Q: What does DFT (r2SCAN) give for Ge<sub>2</sub>Si<sub>5</sub>C(010) in Cm (5.5 Å thick film) (remark: doubtful: the cells may differ in a second way, such as a distortion that only some of them made, so their differences needn't come from the stated change)?
A: The closest atom–atom distance is 1.850 Å.

Task: estimate the DFT (LDA) result for a substitutional indium impurity at the zinc site in Cd<sub>3</sub>ZnS<sub>3</sub>Se in Cm (1/4 substitution) (remark: doubtful: it includes the strain energy of another functional's geometry).
Answer: substitution energy E<sub>sub</sub> 1.0 eV

Task: estimate the hybrid DFT (HSE06) result for a neutral hafnium-site vacancy in Hf<sub>3</sub>PdNiAuAl<sub>3</sub> in P3 (27-atom supercell, referenced to the pure elements) (remark: doubtful: it includes the strain energy of another functional's geometry).
Answer: formation enthalpy 3.1 eV

Task: estimate the DFT (r2SCAN) result for a substitutional lead impurity at the bismuth site (site 2 of 2) in barium bismuth oxide in R3 (1/8 substitution).
Answer: cell length a 6.093 Å, c 16.89 Å, ⟨d<sub>NN</sub>⟩ (dopant site, 6-fold coordination) 2.221 Å and relative change in volume per atom -0.382 %

Q: What does DFT (PBEsol) give for Te substituting for P (4-fold site) in RbZn4P3 in R-3m (1 in 12)?
A: The substitution energy E<sub>sub</sub> is 0.1 eV.

Q: What does MS-B86bl give for Cd2HgTe3 in Imm2 (remark: doubtful: it includes the strain energy of another functional's geometry)?
A: The E<sub>form</sub> is -0.4 eV per atom.

Task: estimate the SevenNet-l3i5 (machine-learned potential) result for a neutral zinc-on-nickel antisite in SrCaNiZn in R3m (28-atom supercell, referenced to the pure elements).
Answer: formation enthalpy 0.0 eV

Task: estimate the optB88-vdW result for P substituting for As (next to 6 Hf) in MnHfAs2 in P-3m1 (25% P).
Answer: electronic density of states near the Fermi level (within about 0.4 eV) 0.508 states/eV per atom, near-E<sub>F</sub> spin polarization -9.58 %, net μ<sub>spin</sub> per cell 6.302 μB and highest spin moment of any atom 3.013 μB

Task: estimate the HISS result for Ba<sub>2</sub>AgIn<sub>2</sub>(010) in C2/m (10.4 Å thick film).
Answer: calculated band gap 0.0 eV

Q: What does AM05 give for a neutral Ge vacancy in Hf3Co4Ge2Si2 in Immm (33-atom cell, from the pure elements) (remark: doubtful: it includes the strain energy of another functional's geometry)?
A: The formation enthalpy is 3.2 eV.

Task: estimate the DFT (PBEsol) result for a substitutional fluorine impurity at the oxygen site (4-fold site) in Ba<sub>2</sub>Sc<sub>2</sub>O<sub>5</sub> in Cm (1/20 substitution) (remark: doubtful: the cell, or its vacuum, may be too small for this result).
Answer: substitution energy E<sub>sub</sub> 0.6 eV

Task: estimate the DFT (r2SCAN) result for Ag4CuAuV2Te8 in I-4m2.
Answer: calculated band gap 0.6 eV

Task: estimate the DFT (LDA) result for a two-dimensional crystal of Mg<sub>2</sub>MnI<sub>6</sub> in P-31m (thickness of 2 layers).
Answer: conduction band minimum below the vacuum level 4.3 eV

Q: What does DFT (LDA) give for MgTaRuIr(110) in F-43m (6.6 Å thick film) (remark: doubtful: it includes the strain energy of another functional's geometry)?
A: The surface energy per unit area is 2.8 J/m^2.

Q: What does hybrid DFT (HSE06) give for a neutral aluminum-on-silver antisite in VAgAl<sub>2</sub> in P4/mmm (32-atom host supercell)?
A: The electronic density of states near the Fermi level (within about 0.4 eV) is 0.397 states/eV per atom.

Q: What does DFT (PBEsol) give for Ca2Sc3InO8 in Cm?
A: The volume per atom is 12 Å³/atom.

Q: What does r2SCAN+SOC give for Ba3OsRu2Rh3P6 in F222?
A: The electronic density of states near the Fermi level (within about 0.4 eV) is 0.359 states/eV per atom and the mixing energy relative to BaRuRhP<sub>2</sub> and BaOsRhP<sub>2</sub> in the I-4m2 structure is -1.828 meV atom⁻¹.

Task: estimate the hybrid DFT (HSE06) result for In substituting for Si (site 4 of 5) in SnSi9 in Cm (1 in 45).
Answer: calculated widest gap in the density of states around E<sub>F</sub> 0.478 eV and calculated electronic gap between occupied and empty levels 0.000 eV

Q: What does r2SCAN+SOC give for the (110) surface of YAlC in Cmcm (13.0 Å film)?
A: The work function is 3.2 eV.

Task: estimate the SG4 result for NbW<sub>3</sub>S<sub>2</sub>Se<sub>6</sub> in Imm2.
Answer: electronic density of states near the Fermi level (within about 0.4 eV) 0.343 states/eV per atom

Task: estimate the DFT (r2SCAN) result for a neutral interstitial hydrogen atom in MgRhNiIn in F-43m (32-atom host supercell) (remark: doubtful).
Answer: electronic density of states near the Fermi level (within about 0.4 eV) 0.420 states/eV per atom

Q: What does DFT (PBEsol) give for GdCd<sub>3</sub>(0001) in P6<sub>3</sub>/mmc (4.9 Å thick film)?
A: The work function is 3.9 eV.

Task: estimate the DFT (r2SCAN) result for a substitutional zinc impurity at the gallium site in Ti<sub>4</sub>GaC<sub>2</sub>S in P-6m2 (1/4 substitution).
Answer: electronic density of states near the Fermi level (within about 0.4 eV) 0.356 states/eV per atom

Task: estimate the HSEsol result for a two-dimensional crystal of 12H-cadmium diiodide in P-3m1 (1 monolayer).
Answer: IP 7.0 eV

Q: What does r2SCAN+D3(BJ)-ATM give for a neutral zirconium-site vacancy in a sheet of ZrS<sub>2</sub>Br<sub>2</sub> (30-atom supercell, referenced to the pure elements) (remark: doubtful: it includes the strain energy of another functional's geometry)?
A: The formation enthalpy is 8.3 eV.

Task: estimate the rev-vdW-DF2 result for Pd<sub>2</sub>CuAgBr<sub>12</sub> in C2/m.
Answer: calculated band gap 0.0 eV

Task: estimate the DFT (r2SCAN) result for GaAlSTeSe in P1.
Answer: bulk modulus B 31 GPa

Q: What does BEEF-vdW give for Mo<sub>12</sub>NiPtGa<sub>2</sub> in Fm-3?
A: The E<sub>form</sub> is -0.1 eV per atom.

Q: What does DFT (PBEsol) give for RbKSe<sub>5</sub>(010) in Cm (16.8 Å thick film)?
A: The surface energy per unit area is 0.3 J/m^2.

Task: estimate the DFT (PBEsol) result for Y<sub>6</sub>Al<sub>2</sub>O(111) in Fm-3m (16.4 Å thick film).
Answer: surface energy per unit area 1.2 J/m^2

Task: estimate the r2SCAN+D3(BJ) result for ScTiN in Pnma.
Answer: electronic density of states near the Fermi level (within about 0.4 eV) 0.723 states/eV per atom

Task: estimate the r2SCAN+D3(BJ) result for a neutral tungsten-on-tantalum antisite in TaWO<sub>4</sub> in Cm (36-atom host supercell).
Answer: electronic density of states near the Fermi level (within about 0.4 eV) 0.254 states/eV per atom